Calculated properties

- tetragonal Hf3Ge2 (P4/mbm), substitutional Be on the Ge site (Be(Ge)), 1 in 12: SevenNet-0 (machine-learned potential) ΔE_sub 1.35 eV
- orthorhombic calcium orthostannate (Pbam), substitutional B on the Sn site (B(Sn)), 1 in 4: LDA calculated max. energy gap near EF 1.903 eV, calculated energy separation between the highest filled and lowest empty states 0.751 eV; vs measured: undoped Ca2SnO4 (Pbam): band gap = 5.05 eV
- monoclinic BaSrRhO3 (C2/m), substitutional S on the O site (S(O)) (site 2 of 3), 1 in 18: HSE06 (remark: doubtful: it includes the strain energy of another functional's geometry) ΔE_sub 1.99 eV
- orthorhombic Y7Ir2Te2 (Imm2): PBEsol volume per atom 25.9 Å^3/atom
- monoclinic TaV2N (C2/m), (010) slab, 6.5 Å film: r2SCAN specific surface energy 2.44 J m-2
- trigonal MgZrSb2 (P-3m1), substitutional Ag on the Mg site (Ag(Mg)), 1 in 9: PBEsol electronic density of states near the Fermi level (within about 0.4 eV) 0.357 states/eV per atom
- In2GaAlSb4 (P-4m2), Cd substituting for In (site 2 of 3), 1 in 8: LDA (remark: doubtful: it includes the strain energy of another functional's geometry) ΔE_sub 0.54 eV
- tetragonal Ba2S (P4/nmm), substitutional Se on the S site (Se(S)), 1 in 8: BEEF-vdW electronic density of states near the Fermi level (within about 0.4 eV) 0.824 states/eV per atom